Calculated properties

With ωB97M-V/C-PCM//B3LYP-D4, we obtain for Si(SiH<sub>3</sub>)<sub>3</sub>-SiH<sub>3</sub> + HF + H<sub>3</sub>O⁺ (aqueous Si–Si cleavage, Si cluster model) (extra explicit H2O: 3, etchant: 1 mol/L, preassociated, pathway: direct, no adduct) (remark: this method missed its lab check) a Gibbs energy barrier at 25 °C (largest rise from the reactants or any minimum reached first) of 193.1 kJ/mol and a log10 of the Eyring rate per bond in s⁻¹ (25 °C, 1 mol/L of preassociated etchant) of -21.0.
Calculations on the aqueous cleavage of the Si-O bond of Si(OH)3-OH by HF (4 further explicit waters, etchant at 1 mol/L, associative path) with PBE0-D3(BJ)/SMD//B3LYP-D4 (remark: this method missed its lab check) yield a Gibbs energy barrier at 25 °C (largest rise from the reactants or any minimum reached first) of 60.1 kJ/mol and a log10 of the Eyring rate per bond in s⁻¹ (25 °C, 1 mol/L of etchant) of 2.3.
With PBE0-D3(BJ)/SMD//B3LYP-D4, we obtain for the oxidative attack of H<sub>2</sub>O<sub>2</sub> on the Si–Si bond of Si(OH)<sub>3</sub>–SiH<sub>2</sub>OH (a cluster representing silicon) in water (3 addl. explicit H2O, 1 M etchant, alt. path (not lowest found), stepwise oxidation) (remark: this method missed its lab check) a Gibbs energy barrier at 25 °C (largest rise from the reactants or any minimum reached first) of 82.6 kJ/mol.
With ωB97M-V/SMD//B3LYP-D4, we obtain for HF-induced aluminum–nitrogen bond cleavage in [Al(OH)<sub>3</sub>–NH<sub>2</sub>]⁻(aq) (a molecular model of AlN under basic conditions) (extra explicit waters: 3, etchant: 1 M, path: new group binds to the metal first) (remark: this method missed its lab check; the metal has fewer neighbors than in many solids, so may react far more easily than its film; the metal may hold too few waters; ωB97M-V's barriers on metals are below measured ones) a Gibbs energy barrier at 25 °C (largest rise from the reactants or any minimum reached first) of 13.0 kJ/mol.
With ωB97M-V/C-PCM//B3LYP-D4, we obtain for the aqueous cleavage of the Si-O bond of Si(CH3)2-O in the ring Si(CH3)2O(SiH2O) (a cluster model of a low-k organosilicate) by HF with H3O⁺ (microsolvated by 3 additional H2O, c(preassociated etchant) = 1 mol/L, associative path) (remark: this method missed its lab check) a Gibbs energy barrier at 25 °C (largest rise from the reactants or any minimum reached first) of 56.5 kJ/mol and a log10 of the Eyring rate per bond in s⁻¹ (25 °C, 1 mol/L of preassociated etchant) of 2.9.
With ωB97M-V/C-PCM//B3LYP-D4, we obtain for H<sub>3</sub>PO<sub>4</sub>-assisted hydrolysis of the Si–O bond in the SiO<sub>2</sub> cluster model SiF<sub>3</sub>-OSiF<sub>3</sub> in aqueous solution (3 additional explicit water molecules, 1 M etchant, associative pathway, not the lowest path found) (remark: this method missed its lab check; rough, as a constrained structure stands in for a saddle; the vibrations don't confirm a saddle) a Gibbs energy barrier at 25 °C (largest rise from the reactants or any minimum reached first) of 37.9 kJ/mol.
With ωB97M-V/C-PCM//B3LYP-D4, we obtain for Si-N bond scission by aqueous HF in Si(NH<sub>2</sub>)<sub>2</sub>(OH)-NHSiH<sub>3</sub> (a model cluster for Si3N4) (1 M etchant, 6 more waters treated explicitly, associative channel) (remark: this method missed its lab check; probably overstates the barrier, as another protonated group would leave first; ωB97M-V's Si-N barriers are far below those from measured etch rates) a Gibbs energy barrier at 25 °C (largest rise from the reactants or any minimum reached first) of 38.2 kJ/mol and a log10 of the Eyring rate per bond in s⁻¹ (25 °C, 1 mol/L of etchant) of 6.1.
With r2SCAN-D4/SMD//B3LYP-D4, we obtain for the cleavage of the Si-N bond in Si(NH<sub>2</sub>)F<sub>2</sub>-NHSiH<sub>3</sub> (Si3N4 cluster model) by aqueous HF in the presence of HCl (microsolvated by 3 additional H2O, c(preassociated etchant) = 1 mol/L, associative path) (remark: this method missed its lab check; probably overstates the barrier, as another protonated group would leave first; ωB97M-V's Si-N barriers are far below those from measured etch rates) a Gibbs energy barrier at 25 °C (largest rise from the reactants or any minimum reached first) of 55.0 kJ/mol and a log10 of the Eyring rate per bond in s⁻¹ (25 °C, 1 mol/L of preassociated etchant) of 3.2.
Calculations on Si-Si oxidation by ClO⁻(aq) at Si(OH)<sub>2</sub>-Si (edge of H-passivated Si10 cage, Si(100) cluster model) (single-step oxidation in 1 M etchant, 3 extra water molecules treated explicitly) with r2SCAN-D4/SMD//B3LYP-D4 (remark: this method missed its lab check; only the oxidant's O transfer was searched, and its Cl transfer may be much faster) yield a Gibbs energy barrier at 25 °C (largest rise from the reactants or any minimum reached first) of 27.9 kJ/mol and a log10 of the Eyring rate per bond in s⁻¹ (25 °C, 1 mol/L of etchant) of 7.9.
Calculations on Si-N bond scission by aqueous HF in SiF<sub>3</sub>-NHSiF<sub>3</sub> (a model cluster for Si3N4) (1 M etchant, 3 more waters treated explicitly, associative channel) with PBE0-D3(BJ)/SMD//B3LYP-D4 (remark: this method missed its lab check; ωB97M-V's Si-N barriers are far below those from measured etch rates) yield a Gibbs energy barrier at 25 °C (largest rise from the reactants or any minimum reached first) of 37.0 kJ/mol and a log10 of the Eyring rate per bond in s⁻¹ (25 °C, 1 mol/L of etchant) of 6.3.
With ωB97M-V/SMD//B3LYP-D4, we obtain for the hydrolytic ring opening of the silicon nitride model cluster SiF<sub>2</sub>NH(SiH<sub>2</sub>NH) at the Si–N bond of SiF<sub>2</sub>-NH with H<sub>3</sub>PO<sub>4</sub> assistance in aqueous solution (1 M etchant, 3 more waters treated explicitly, associative channel) (remark: this method missed its lab check; another path, with a much lower barrier, may be taken instead; ωB97M-V's Si-N barriers are far below those from measured etch rates) a Gibbs energy barrier at 25 °C (largest rise from the reactants or any minimum reached first) of 42.6 kJ/mol and a log10 of the Eyring rate per bond in s⁻¹ (25 °C, 1 mol/L of etchant) of 5.3.
Calculations on aqueous Si-O scission with HF<sub>2</sub>⁻ as the etching species (Si(OSiH<sub>3</sub>)F<sub>2</sub>-OSiH<sub>3</sub> cluster for SiO<sub>2</sub>) (1 further explicit water, etchant at 1 mol/L, a second alternative to the lowest path found, associative path) with DLPNO-CCSD(T)/CBS//B3LYP-D4 plus ωB97M-V/SMD solvation (remark: this method missed its lab check; with so few waters the barrier may be far off) yield a Gibbs energy barrier at 25 °C (largest rise from the reactants or any minimum reached first) of 54.3 kJ/mol.
With LC-ωPBE-D3(BJ)/SMD//B3LYP-D4, we obtain for aqueous Si-Ge scission with NH<sub>2</sub>O⁻ as the etching species (SiH<sub>2</sub>(GeH<sub>3</sub>)-GeH<sub>3</sub> cluster for SiGe) (1 M etchant, 3 more waters treated explicitly, associative channel) (remark: this method missed its lab check; ωB97M-V's barriers for Ge and SiGe are far above those from measured etch rates) a Gibbs energy barrier at 25 °C (largest rise from the reactants or any minimum reached first) of 48.0 kJ/mol and a log10 of the Eyring rate per bond in s⁻¹ (25 °C, 1 mol/L of etchant) of 4.4.
With PBE0-D3(BJ)/SMD//B3LYP-D4, we obtain for Si-C bond oxidation of Si(OH)<sub>2</sub>F-CH<sub>2</sub>SiH<sub>3</sub> (cluster model for SiC or SiCO) by aqueous HO<sub>2</sub>⁻ (explicit solvation by 3 extra waters, 1 molar etchant, oxidation in more than one elementary step) (remark: this method missed its lab check) a Gibbs energy barrier at 25 °C (largest rise from the reactants or any minimum reached first) of 113.8 kJ/mol and a log10 of the Eyring rate per bond in s⁻¹ (25 °C, 1 mol/L of etchant) of -7.1.
With ωB97M-V/C-PCM//B3LYP-D4, we obtain for the aqueous oxidation of the Ge-Ge bond of GeHF2-GeH3 (a cluster model of germanium) by HO2⁻ (3 further explicit waters, etchant at 1 mol/L, an alternative to the lowest path found, multistep oxidation) (remark: this method missed its lab check; rough, as a constrained structure stands in for a saddle; ωB97M-V's barriers for Ge and SiGe are far above those from measured etch rates) a Gibbs energy barrier at 25 °C (largest rise from the reactants or any minimum reached first) of 108.9 kJ/mol.
With LC-ωPBE-D3(BJ)/SMD//B3LYP-D4, we obtain for the aqueous cleavage of the Si-N bond of Si(NHSiH3)(NH2)2-NHSiH3 (a cluster model of silicon nitride) by HF2⁻ with NH4⁺ (3 further explicit waters, etchant at 1 mol/L, its parts already together, an alternative to the lowest path found, associative path) (remark: this method missed its lab check; ωB97M-V's Si-N barriers are far below those from measured etch rates) a Gibbs energy barrier at 25 °C (largest rise from the reactants or any minimum reached first) of 53.4 kJ/mol.